amorphous mixed oxide of indium, gallium and zinc in the atomic proportions 2:1:3, In atom (with a share of the trapped electrons; neighbours O at 2.17, 2.31, 2.37 and 2.47 Å; nearest metal Zn at 3.21 Å; 1.79 Å from the defect) at an O vacancy with one H 2.6 Å away (charge -1; as H on metal; the missing O was bonded to 3 In and 1 Zn; the metals nearest to the vacant site are In at 1.8 Å, Zn at 2.3 Å, In at 2.3 Å, In at 2.6 Å and Zn at 2.8 Å) by r²SCAN ΔSCF (remark: not checked against measurements; a learned potential made the glass; it may ionize in a larger cell; metals trap two of the electrons, and in HSE06 such forms are almost never as stable as charge +1; without the cell's charged background, about 0.2 eV higher per unit of positive charge) -> core-level In 3d binding-energy shift (relative to its element's mean in the defect-free film) -0.63 eV
amorphous In-Zn oxide (In:Zn = 2:1), In atom (neighbours O at 2.06, 2.07, 2.13, 2.17 and 2.30 Å; nearest metal In at 3.19 Å; 2.55 Å from the defect) at interstitial H (charge +1; as a hydroxyl; nearest metals In at 2.6 Å, In at 2.6 Å, In at 2.9 Å, In at 3.4 Å and In at 3.5 Å) by HSE06 ΔSCF on r²SCAN geometries (remark: not checked against measurements; a learned potential made the glass; without the cell's charged background, about 0.2 eV higher per unit of positive charge) -> core-level In 3d binding-energy shift (relative to its element's mean in the defect-free film) -0.13 eV
amorphous In-Ga-Zn oxide (In:Ga:Zn = 3:1:1), In atom (with a share of the trapped electrons; neighbours O at 2.11, 2.16, 2.20 and 2.21 Å; nearest metal In at 2.71 Å; 2.74 Å from the defect) at interstitial H (charge -1; as a hydroxyl; nearest metals Zn at 2.4 Å, Zn at 2.7 Å, In at 2.7 Å, In at 2.9 Å and In at 2.9 Å) by LAK ΔSCF on r²SCAN geometries (remark: not checked against measurements; a learned potential made the glass; metals trap two of the electrons, and in HSE06 such forms are almost never as stable as charge +1; includes a lasting rearrangement of the glass; without the cell's charged background, about 0.2 eV higher per unit of positive charge) -> core-level In 3d binding-energy shift (relative to its element's mean in the defect-free film) -0.16 eV
amorphous mixed oxide of indium, gallium and zinc in the atomic proportions 10:1:1, In atom (with a share of the trapped electrons; neighbours O at 2.20, 2.29, 2.30, 2.37 and 2.38 Å; nearest metal Ga at 2.80 Å; 2.0 Å from the defect) at an O vacancy with one H 3.3 Å away (charge -1; as H on metal; the missing O was bonded to 2 Ga and 1 Zn; the metals nearest to the vacant site are Ga at 1.6 Å, In at 2.0 Å, Ga at 2.2 Å, Zn at 3.3 Å and In at 3.7 Å) by r²SCAN ΔSCF (remark: not checked against measurements; a learned potential made the glass; it may ionize in a larger cell; metals trap two of the electrons, and in HSE06 such forms are almost never as stable as charge +1; includes a lasting rearrangement of the glass; without the cell's charged background, about 0.2 eV higher per unit of positive charge) -> core-level In 3d binding-energy shift (relative to its element's mean in the defect-free film) -0.17 eV
amorphous mixed oxide of indium, gallium and zinc in the atomic proportions 3:2:1, In atom (with a share of the trapped electrons; neighbours O at 2.10, 2.16, 2.25 and 2.35 Å; nearest metal In at 2.94 Å; 1.9 Å from the defect) at an O vacancy with one H 2.4 Å away (charge -1; as H on metal; the missing O was bonded to 1 In, 1 Ga and 2 Zn; the metals nearest to the vacant site are In at 1.7 Å, In at 1.9 Å, Ga at 2.5 Å, In at 2.5 Å and In at 3.4 Å) by LAK ΔSCF on r²SCAN geometries (remark: not checked against measurements; a learned potential made the glass; it may ionize in a larger cell; metals trap two of the electrons, and in HSE06 such forms are almost never as stable as charge +1; without the cell's charged background, about 0.2 eV higher per unit of positive charge) -> core-level In 3d binding-energy shift (relative to its element's mean in the defect-free film) -0.74 eV
amorphous In-Ga-O with In:Ga = 1:1, In atom (neighbours O at 2.13, 2.15, 2.18 and 2.31 Å; H at 1.78 Å; nearest metal Ga at 3.18 Å; 1.78 Å from the defect) at an O vacancy holding one H (charge -1; as H on metal; the missing O was bonded to 2 In and 2 Ga; nearest metals Ga at 2.3 Å, In at 2.3 Å, Ga at 2.5 Å, In at 2.7 Å and Ga at 2.8 Å) by HSE06 ΔSCF on r²SCAN geometries (remark: not checked against measurements; a learned potential made the glass; it may ionize in a larger cell; metals trap two of the electrons, and in HSE06 such forms are almost never as stable as charge +1; without the cell's charged background, about 0.2 eV higher per unit of positive charge) -> core-level In 3d binding-energy shift (relative to its element's mean in the defect-free film) -0.11 eV
amorphous In-Zn-O with In:Zn = 5:1, In atom (with a share of the trapped electrons; neighbours O at 2.21, 2.26, 2.27 and 2.44 Å; nearest metal Zn at 2.73 Å; 2.05 Å from the defect) at an O vacancy (charge 0; the missing O was bonded to 2 In and 1 Zn; nearest metals Zn at 1.7 Å, In at 2.1 Å, In at 2.5 Å, Zn at 2.7 Å and In at 3.0 Å) by HSE06 ΔSCF on r²SCAN geometries (remark: not checked against measurements; a learned potential made the glass; it may ionize in a larger cell) -> core-level In 3d binding-energy shift (relative to its element's mean in the defect-free film) -0.56 eV
amorphous mixed oxide of indium, gallium and zinc in the atomic proportions 4:1:1, In atom (neighbours O at 2.03, 2.09, 2.10, 2.20 and 2.27 Å; nearest metal Zn at 3.08 Å; 2.49 Å from the defect) at interstitial H (charge +1; as a hydroxyl; nearest metals In at 2.5 Å, In at 2.5 Å, In at 2.8 Å, In at 3.0 Å and In at 3.3 Å) by r²SCAN ΔSCF (remark: not checked against measurements; a learned potential made the glass; without the cell's charged background, about 0.2 eV higher per unit of positive charge) -> core-level In 3d binding-energy shift (relative to its element's mean in the defect-free film) 0.31 eV